DFT results

a-GeS2, reaction S-S + CH3OH → S-OCH3 + H-S of one molecule with one S-S bond, at one 2.05 Å bond picked as typical, with the attacked S bonded to 1 S and 1 Ge, and the leaving S to 1 S and 1 Ge at an angle of 93° to the bond, before the molecule comes
functional: r2SCAN+rVV10
remark: a learned potential made the glass
Bader charge of the attacked S: -0.31 e
Bader charge of the leaving S: -0.32 e